## bixbyite Al2O3 (Ia-3, cubic)
a learned potential results
height above the crystal of the lowest other structure that a search finds, as a learned potential, and not DFT, relaxes both: -45 meV per atom